Computed values

## Mo₄W₅Nb (space group P4/mmm, #123), neutral missing Mo atom (v_{Mo}), 2g position, fractional coordinates 0, 0, 0.2, Mo-rich chemical potential
r2SCAN meta-GGA results
remark: ends as W on Mo's site beside a vacancy of W
formation energy: 3.39 eV

## PdY₂ (space group Pnma, #62), neutral missing Y atom (v_{Y}), Y-rich growth conditions, 4c site at fractional coordinates (0.01, 0.25, 0.17)
r2SCAN meta-GGA results
formation energy: 1.63 eV

## Ba2LaTi3O9 (space group Cmmm), neutral La vacancy, La-rich
r2SCAN+U results
formation energy: 4.71 eV

## gillespite-type CrCaSi₄O₁₀, neutral missing Ca atom (v_{Ca}), Ca-rich limit
r2SCAN+U results
formation energy: 7.85 eV

## NbTi₅C₆ (space group C2/m, #12), neutral missing C atom (v_{C}), Wyckoff 4i, x = 0.25, y = 0, z = 0.75, carbon-rich growth
r2SCAN meta-GGA results
formation energy: 0.57 eV

## Zn4B6O12Se (space group I-43m), neutral Se vacancy, Se-rich
r2SCAN meta-GGA results
formation energy: 4.35 eV

## SrGeTeO6 (space group P312), neutral Ge vacancy, Ge-rich
r2SCAN meta-GGA results
formation energy: 10.46 eV

## AlIn₂As₃ (space group I4̄m2, #119), neutral missing As atom (v_{As}), As-rich growth conditions, 2c site at fractional coordinates (0, 0.5, 0.25)
r2SCAN+rVV10 results
formation energy: 2.59 eV

## Cu3PSe4 (space group Pmn21), neutral Cu vacancy, site 4b at 0.25 0.32 0.49, Cu-rich
r2SCAN meta-GGA results
formation energy: -0.04 eV

## Mo₅B₂P (space group I4/mcm, #140), neutral missing Mo atom (v_{Mo}), Mo-rich growth conditions, 4c site at fractional coordinates (0, 0, 0)
r2SCAN meta-GGA results
formation energy: 1.14 eV

## CoLaGe₃ (space group I4mm, #107), neutral missing Co atom (v_{Co}), Co-rich limit
r2SCAN meta-GGA results
formation energy: 1.55 eV

## Mg3ZnSe4 (space group P-43m), neutral Zn vacancy, Zn-rich
r2SCAN+rVV10 results
formation energy: 4.48 eV

## Nd₂GeO₅ (space group P2₁/c, #14), neutral missing Nd atom (v_{Nd}), 4e site (0.03, 0.13, 0.23), under Nd-rich conditions
r2SCAN meta-GGA results
formation energy: 12.44 eV

## AgSn₂P₃O₁₂ (space group R3̄c, #167), neutral missing O atom (v_{O}), 36f position, fractional coordinates 0.03, 0.21, 0.19, oxygen-rich environment
r2SCAN meta-GGA results
formation energy: 4.41 eV

## Ti3Sn2O10 (space group Cmm2), neutral O vacancy, site 4e at 0 0.19 0.9, O-rich
r2SCAN meta-GGA results
formation energy: 4.16 eV

## Cu₂ScLa (space group P4/mmm, #123), neutral missing Cu atom (v_{Cu}), Cu-rich limit
r2SCAN meta-GGA results
formation energy: 0.97 eV